Computed values

InScAl3N5 (R3m), +1.2% uniaxial strain along [0001] / r2SCAN meta-GGA / lowest optical phonon at the zone centre (negative if imaginary) 72.23 cm⁻¹ / mean electronic relative permittivity 5.276 / long-wavelength refractive index (mean over directions) 2.297